Formula & Space group & System & Method & Result & measured \\
\hline
BiBr$_{6}$CsPb & P312, No. 149 & - & r2SCAN & density 4.222 g/cm³; mean distance to the nearest neighbour 2.985 Å; lattice constant a 7.668 Å; lattice constant c 7.943 Å; mean distance from the Br site to its 2 nearest neighbours 2.961 Å & - \\
Al$_{3}$LaZn & I$\bar{4}$m2, No. 119 & using the LaZnGa$_{3}$ cell parameters & LDA & density of states within about 0.2 eV of the Fermi level 0.252 states/eV per atom & - \\
MgS$_{2}$SeZn$_{2}$ & I$\bar{4}$m2, No. 119 & strained +1.5% in shear between [110] and [001] & r2SCAN & mean lattice thermal conductivity at 300 K 11.92 W/(m K); lattice thermal conductivity across the c axis at 300 K 13.07 W/(m K); mean lattice thermal conductivity at 300 K with a single isotope of each element 12.32 W/(m K) & - \\
HfTe & P6$_{3}$mc, No. 186 & - & PET-OMat-S (machine-learned potential) & volume 27.7 Å³/atom & - \\
Cd$_{2}$GeSc & P4/mmm, No. 123 & - & PET-OMat-S (machine-learned potential) & elastic constant C44 32.06 GPa; Poisson's ratio (Hill average) 0.317; longitudinal speed of sound in a polycrystal 3.844 km/s; transverse speed of sound in a polycrystal 1.992 km/s; elastic Debye temperature 242.6 K & - \\
AlCu$_{2}$Ta & P4/mmm, No. 123 & using the TaRh$_{2}$Al cell parameters & LDA & density of states within about 0.2 eV of the Fermi level 0.524 states/eV per atom & - \\
ZGP & P$\bar{4}$m2, No. 115 & ε$_{biax}$ = +3% in the (001) plane, all other strains zero & mBJ & computed smallest direct gap 0.850 eV & unstrained ZnGeP2 (chalcopyrite, I-42d): smallest direct gap = 2.37 eV (298 K) \\
PNO & Cc & +1.5% biaxial strain in the (001) plane & PET-OMAD-S (machine-learned potential) & mean lattice thermal conductivity at 300 K 33.92 W/(m K); mean lattice thermal conductivity at 300 K with a single isotope of each element 33.95 W/(m K) & - \\